{"compound": "Ru₅PdSi₄", "space_group": "P4/mmm, no. 123", "method": "PBEsol", "C33 [GPa]": 433.8, "C44 [GPa]": 96.92, "Poisson's ratio (Voigt–Reuss–Hill average)": 0.312, "longitudinal acoustic velocity (polycrystalline average) [km/s]": 6.636, "aggregate shear-wave velocity V_S [km/s]": 3.467, "Debye temperature from elastic constants [K]": 495.1}
{"compound": "MgZn₂O₃", "space_group": "I-4m2, no. 119", "system": "ε_biax = +1% in the (001) plane", "method": "PET-OMat-S (machine-learned potential)", "V/N [A^3/atom]": 12}
{"compound": "RbLi₂ScAs₂", "space_group": "P-3m1, no. 164", "method": "SG4", "bulk modulus [GPa]": 35}
{"compound": "Li₂Cu₃Ni₃", "space_group": "Fmmm, no. 69", "method": "r2SCAN", "V/N [A^3/atom]": 11}
{"compound": "BaCdBiBr", "space_group": "R-3m, no. 166", "method": "r2SCAN+SOC", "remark": "doubtful: so small a gap may close between the k-points", "computed VBM–CBM gap [eV]": 0.0}
{"compound": "CaAg₂Ge", "space_group": "R-3m, no. 166", "method": "LDA", "near-Fermi-level density of states (DOS, window half-width ≈ 0.2 eV) [states/eV per atom]": 0.269, "average v_F [10⁵ m/s]": 7.446}
{"compound": "LuAu₂In₂", "space_group": "I4/mmm, no. 139", "system": "lattice fixed to that of LaAu₂In₂", "method": "AM05", "near-Fermi-level density of states (DOS, window half-width ≈ 0.2 eV) [states/eV per atom]": 0.468}
{"compound": "Re₄S₅Se₃", "space_group": "P3m1, no. 156", "method": "rVV10", "bulk modulus [GPa]": 37}
{"compound": "ZrTiN2", "space_group": "P-6m2", "method": "PET-OMAD-S (machine-learned potential)", "C44 [GPa]": 114.8, "Poisson's ratio (Voigt–Reuss–Hill average)": 0.248, "longitudinal acoustic velocity (polycrystalline average) [km/s]": 7.986, "aggregate shear-wave velocity V_S [km/s]": 4.621, "Debye temperature from elastic constants [K]": 697.0}
{"compound": "MgMoAu2", "space_group": "P4/mmm", "system": "on the lattice of MgMoIr2", "method": "HISS", "near-Fermi-level density of states (DOS, window half-width ≈ 0.2 eV) [states/eV per atom]": 0.303, "average v_F [10⁵ m/s]": 7.457}
{"compound": "RhCo3Zn4", "space_group": "P4/mmm", "system": "on the lattice of RhPt3Zn4", "method": "LDA", "magnetic moment [μ_B/atom]": 0.3}
{"compound": "Mg₃Mn₃Se₄Te₂", "space_group": "P3m1, no. 156", "method": "PBEsol+DMFT", "remark": "not the ground state", "largest persistent d-electron local moment in the paramagnet [μB]": 4.837, "largest unscreened (instantaneous) d-shell local moment [μB]": 4.853}
{"compound": "RbKCsTiOF5", "space_group": "Imm2", "method": "HSE06", "wavenumber of the lowest-lying optical phonon at the Brillouin zone centre (negative if imaginary) [cm⁻¹]": -63.93}
{"compound": "MgCdNb2S7", "space_group": "C2", "method": "WC", "enthalpy of formation [eV/atom]": -0.9}
{"compound": "CsRb₃I₈", "space_group": "Cm, no. 8", "method": "r2SCAN", "wavenumber of the lowest-lying optical phonon at the Brillouin zone centre (negative if imaginary) [cm⁻¹]": 13.95, "mean high-frequency relative permittivity": 4.332, "orientationally averaged refractive index in the long-wavelength limit": 2.081}
{"compound": "InAlS2", "space_group": "C2/c", "system": "on the lattice of InAlSe2", "method": "r2SCAN", "remark": "without LO-TO splitting", "highest optical phonon frequency at Γ [cm⁻¹]": 476}